Computed values

HSE06 predicts that lithium incorporated on the calcium sublattice in ZnCaSrP2 (space group #36) has a (0/−) charge transition level above the VBM of 0.02 eV and a (0/−) charge transition level below the CBM of 0.98 eV.
HSE06 gives Mg on Si's site next to Si on C's site in 4H-SiC (space group P63mc) a net spin moment at charge +3 of 1 μB, a net spin moment at charge 0 of 0 μB, a net spin moment at charge -1 of 1 μB and a net spin moment at charge -2 of 0 μB.
r2SCAN predicts that SnBaF6 (space group #148) has a closest Sn–F contact distance of 1.97 Å and a closest Ba–F contact distance of 2.80 Å.
r²SCAN+rVV10 gives CaSrBr4 (space group #10) an enthalpy of formation of -2.3 eV atom⁻¹.
r²SCAN+rVV10 predicts that the (001) surface of Cu2ZnGeTe4 (space group I-4) (ending in half a plane of Te over CuZn) has a vacuum work function of 4.0 eV.
HSE06 gives Al on Zn's site in YZnAsO (space group P4/nmm) (remark: further charges may be stable) a (+/−) charge transition level above the VBM of 1.72 eV and a (+/−) charge transition level below the CBM of 0.08 eV.
r²SCAN+U+rVV10 predicts that the C4H8K2N4NiO10 (11-1) surface (space group #14) (terminated by O (out of CHON) over a half layer of C2O2, H2O2, KHO2N, C, CHN (out of CHON) and KHO, from the bulk band edges) has an ionisation energy of 5.2 eV.
r²SCAN+U gives the Sr6YMnB6O18 (3-10) surface (space group #2) (terminated by 2 O over O, from the bulk band edges) an ionisation energy of 5.0 eV.
r²SCAN with HSE06 band edges predicts that a boron antisite on the aluminum site in huntite-type YAl3B4O12 (remark: further charges may be stable) has a (0/−) charge transition level above the VBM of 6.31 eV, a (0/−) charge transition level below the CBM of 1.05 eV, a (−/2−) charge transition level above the VBM of 6.57 eV and a (−/2−) charge transition level below the CBM of 0.80 eV.
r2SCAN gives a (100)-oriented surface of magnetite (Fe3O4) (terminated by a half layer of Fe over Fe2O4) a half the trace of the surface stress tensor (tensile positive) of 0.0 N/m.
r2SCAN predicts that a neutral holmium-site vacancy in double perovskite TaHoEu2O6 (Ho-rich) has a formation energy of the unrelaxed defect of 6.65 eV.
r²SCAN with HSE06 band edges predicts that silicon incorporated on the aluminum sublattice in AlCu2BS4 (space group #82) (in the growth that favours it most) has a formation energy in the +1 charge state with the Fermi level at the valence band maximum of -0.27 eV, a formation energy in the -1 charge state with the Fermi level at the valence band maximum of 4.26 eV, a formation energy in the -2 charge state with the Fermi level at the valence band maximum of 7.46 eV and a formation energy in the -3 charge state with the Fermi level at the valence band maximum of 10.66 eV.
r2SCAN predicts that the InNiY (11-21) surface (space group #189) (terminated by 2 Ni over 2 Y) has a vacuum work function of 3.5 eV.
HSE06 predicts that the (010) surface of orthorhombic ZnSb (space group Pbca) (ending in Zn over Sb, from the bulk band edges) has a conduction band minimum below the vacuum level of 3.9 eV.
r2SCAN gives the BiGdO4 (210) surface (space group #14) (terminated by 2 O (out of 3 O) over O, O, O, O (out of 3 O) and O) an occupied surface-state level above the bulk VBM of 0.75 eV and a half the trace of the surface stress tensor (tensile positive) of 0.0 N/m.
r²SCAN with HSE06 band edges gives vanadium incorporated on the zinc sublattice in ZnO (remark: further charges may be stable) a zero-phonon energy for electron capture at a centre of charge +3 of 1.51 eV, a relaxation energy for electron capture in charge state +3 of 0.87 eV, an average phonon energy ⟨ħω⟩ for electron trapping at a defect of charge +3 of 68 meV, a lower limit of the Huang-Rhys parameter for electron capture at q = +3 of 12.8, a classical barrier for nonradiative electron capture in the +3 charge state of 0.12 eV and a photoluminescence peak energy for radiative recombination of a conduction-band electron with the defect in charge state +3 of 0.64 eV.